r²SCAN predicts that amorphous HfSiO4 with a BaMg metal gate (remark: a learned potential made the glass; this method failed a lab check: effective work function on HfO₂) has an effective work function of 3.62 eV.

r2SCAN+rVV10 gives a film of Ir(110) [Fm-3m] on Ni3Ge(100) [Pm-3m] a work of separation of 5.01 J/m², a shortest distance across of 2.32 Å and a contact potential of 0.0972 eV.

r²SCAN predicts that amorphous Al2O3 with an AlMo metal gate (remark: a learned potential made the glass) has a work function of the parted electrode of 4.20 eV and a unrelaxed work of separation of 1.60 J/m².

r2SCAN+rVV10 with HSE06 band edges predicts that F-43m GaP(111)B on R-3m Ca2PI(0001) has a valence offset (film less substrate) of 0.0104 eV and a conduction offset (film less substrate) of -0.102 eV.

r²SCAN predicts that an amorphous SiO2–HfO2 dielectric stack incorporating a layer of Pm–Sr–O with cation fractions of 75% Pm and 25% Sr (remark: a learned potential made the glass) has a threshold shift of -0.764 V, an added thickness of 2.59 Å and an energy per cation from its crystalline oxide of -0.517 eV.

r2SCAN+rVV10 with HSE06 band edges gives monolayer HfSe2 on In(101) (remark: this method failed a lab check: a barrier's change between two contacts, against spectra) an electron barrier of 0.182 eV and a hole barrier of 0.954 eV.

r2SCAN+rVV10 predicts that a film of Cu(111) [Fm-3m] on LaPd3(111) [Pm-3m] has a work of separation of 2.81 J/m², a shortest distance across of 2.47 Å and a contact potential of 1.17 eV.

r²SCAN predicts that HfCaO3 in R-3 has a net magnetic moment of 0.00 μB per atom.

r2SCAN with HSE06 band edges gives BeTe(001) covered by Ir (remark: this method failed a lab check: a barrier's change between two contacts on one III–V crystal; this method failed a lab check: a barrier's change between two nitrides or other such compounds on Si or Ge) an electron barrier of 2.18 eV and a hole barrier of 0.227 eV.

r2SCAN+rVV10 with HSE06 band edges predicts that the NaCl(110) [Fm-3m]/AlGaN2(100) [Pmc21] [wurtzite (11-20)] interface has a valence offset (film less substrate) of -2.74 eV and a conduction offset (film less substrate) of -0.443 eV.

r2SCAN+rVV10 gives a film of NaBr(100) [Fm-3m] on AlInAs2(001) [P-4m2] [zincblende (100)] a work of separation of 0.480 J/m², a shortest distance across of 3.05 Å and an interface dipole of -1.01 eV.

r2SCAN+rVV10 with HSE06 band edges gives ZnS(110) [F-43m] covered by ZrRu(110) [Pm-3m] (remark: this method failed a lab check: a barrier's change between two metals on one substrate) an electron barrier of 0.545 eV and a hole barrier of 2.86 eV.

r2SCAN with HSE06 band edges gives AlAs(110) covered by Cu (remark: this method failed a lab check: a barrier's change between two contacts on one III–V crystal; this method failed a lab check: a barrier's change between two nitrides or other such compounds on Si or Ge) an electron barrier of 0.778 eV and a hole barrier of 1.21 eV.

r2SCAN+rVV10 with HSE06 band edges predicts that the ZnSb2O6(101) [P42/mnm]/InTaO4(010) [P2/c] interface has a valence offset (film less substrate) of -0.727 eV and a conduction offset (film less substrate) of -3.27 eV.

r2SCAN+rVV10 predicts that a film of RuO2(100) [P42/mnm] on GeO2(110) [P42/mnm], lattice match 2 has a shortest distance across of 2.39 Å and an interface dipole of -0.0146 eV.

r2SCAN+rVV10 predicts that the Pt(001)/Sr-terminated SrZrO3(010) interface has a spacing of 2.37 Å.